First-principles data

r2SCAN on HSE06 geometries run on 4H-carborundum, N_C–C_Si center, 4H polytype, charge 0, spin 1/2, on the hexagonal site of C and the quasi-cubic site of Si, about Cs symmetry, nucleus: C with 3 C at 1.57 Å, part of the defect and with the most spin (remark: in a test radical the isotropic part was over 25% off the all-electron value) finished: isotropic ¹³C hyperfine coupling constant = 165 MHz, dipolar ¹³C hyperfine coupling constant T (A∥ = a_iso + 2T) = 66.0 MHz
r2SCAN on HSE06 geometries run on C (carbon) (Fd-3m, cubic), S_C–Ge_C center, charge -1, spin 1/2, about Cs symmetry, nucleus: C with 4 C at 1.53 to 1.55 Å, 2.36 Å from the atom with the most spin, mean of 2 alike (remark: in a test radical the isotropic part was over 25% off the all-electron value) finished: isotropic ¹³C hyperfine coupling constant = 26.8 MHz, dipolar ¹³C hyperfine coupling constant T (A∥ = a_iso + 2T) = 1.21 MHz